MnFe6Si (Pm-3) was studied in r2SCAN, where its volume equals 12 Å³/atom.

ordered AlAs0.25P0.75 (P3m1) was studied in r²SCAN+rVV10, where its magnetic moment equals 0.0 μB/atom.

KRu2P2 (I4/mmm) was studied in r2SCAN, where its volume equals 20 Å³/atom.

Within r2SCAN, Y2Hf3N6 (C2/m) is found to have a volume of 14 Å³/atom.

Within r2SCAN, ordered In0.4Al0.6P (Cmc21) is found to have a shear modulus μ of 43 GPa and a Young modulus of 110 GPa.

Within HSE06, SrCa2WO6 (R3) (remark: without LO-TO splitting) is found to have a highest optical phonon frequency at Γ of 828 cm-1.

Within a learned potential, on slabs that it relaxed and DFT didn't, GaSi2P3 (P4/m) is found to have an average surface energy of the equilibrium crystal shape from slabs relaxed with a machine-learned potential rather than DFT of 0.71 J/m2, a surface area share of the dominant form in the equilibrium morphology (slabs relaxed by ML potential, not DFT) of 66 %, an equilibrium morphology flatness from MLFF-optimised slabs without DFT re-optimisation of 1, a Wulff shape elongation (MLIP-relaxed slabs, no DFT relaxation) of 1.62 and a sphericity of the equilibrium crystal shape from slabs relaxed with a machine-learning potential rather than DFT of 0.86.

Within HSE06, TbRhO3 (P21/m) (remark: 4f levels left out) is found to have a calculated minimum direct band gap of 2.58 eV and a calculated Eg^SOC of 2.53 eV.

Within r2SCAN, Sr3SnSeS3 (R3m) is found to have a bulk modulus B of 42 GPa.

Within r2SCAN, the (101) surface of KCu4Se3 (P4/mmm) is found to have a surface energy γ of 0.3 J/m2.

Within r²SCAN+rVV10, a (001) slab of CsB2C4N (C2/c) is found to have a WF of 1.5 eV.

Within r2SCAN, Mg5RhPd5Pb (P4/mmm) is found to have a volume of 16 Å³/atom.

MgZn4S5 (P3m1) was studied in r2SCAN, where its calculated energy band gap equals 2.5 eV.

Within r²SCAN+rVV10, Bi15AuO8F32 (P1) is found to have a formation energy per atom of -2.3 eV/atom.

Be2SeS (R3m) was studied in HSE06, where its volume equals 16 Å³/atom.

Within r2SCAN, ScNbCo2Si2 (Pmn21) is found to have a bulk modulus B of 175 GPa.